tetragonal Bi3Mg4Cs (P4/mmm, #123), Mg-site In, 1 in every 16 substituted
functional: PBEsol
remark: doubtful: the k-mesh, or the interpolation on it, may be too coarse
energy of substitution: 0.84 eV

chalcopyrite InAgS2 (I-42d, #122), In-site Ge, 1 in every 8 substituted
functional: rev-vdW-DF2
remark: doubtful: it includes the strain energy of another functional's geometry
energy of substitution: 1.25 eV